First-principles data

PdBaSi₃ (#107) by WC → mean density of states in a window of roughly ±0.2 eV centred on EF 0.383 states/eV per atom
MnCoNi4 (Pmm2), at 10 GPa by HSE06 (remark: doubtful: the cell isn't fully relaxed) → mean density of states in a window of roughly ±0.2 eV centred on EF 0.314 states/eV per atom, spin polarization P close to the Fermi level -32.01 %, maximum spin magnetic moment on a single atom 3.923 Bohr magnetons